We ran r2SCAN on silver-site cobalt in AgInSe2 (R-3m, no. 166) (substitution level 1/7) and found that its cell parameter a is 3.984 Å, its lattice constant c is 19.46 Å, its average bond length at the dopant site (6 nearest neighbors) is 2.515 Å and its relative variation of the volume per atom is -1.207 %.
We ran r2SCAN on La2Fe2Al2C (010) (C2/m, no. 12) (10.5 Å thick layer) and found that its work function Φ is 3.54 eV.
When Hg substituting for In (16-fold site) in In6Al7 (R-3m) (1 in 24) is calculated with r2SCAN (remark: doubtful), the DOS within ~0.4 eV of EF is 0.382 states/eV per atom.
We ran rev-vdW-DF2 on a neutral bismuth vacancy in Cs2Lu2Bi2S (I4/mmm, no. 139) (35-atom supercell) and found that its DOS within ~0.4 eV of EF is 0.189 states/eV per atom.
We ran HSE06 on the (110) surface of MnPd4 (I4/m) (12.9 Å film) (remark: not the ground state) and found that its DOS within ~0.2 eV of EF is 0.423 states/eV per atom, its spin polarisation near the Fermi level is -50.13 % and its maximum atom-resolved spin moment is 4.489 Bohr magnetons.
We ran TASK on Ba substituting for Rb in Rb2ZrBr6 (I4/m) (1 in 8) and found that its total spin magnetic moment of the cell is 1 Bohr magnetons and its maximum atom-resolved spin moment is 0.196 Bohr magnetons.
We ran PBEsol on Hf4TeSe3 (C2, no. 5) and found that its formation energy referenced to the I41md phases of HfSe and HfTe is 42.01 meV per atom.
When titanium-site lead (site 1 of 2) in BaTiO3 (C222_1, no. 20) (substitution level 1/6) is calculated with HSE06, the calculated widest band gap in the vicinity of the Fermi level is 3.747 eV and the calculated E_gap (HOMO-LUMO) is 3.747 eV. As measured, BaTiO3 (P4mm) has a band gap of 3.3 eV (n-type).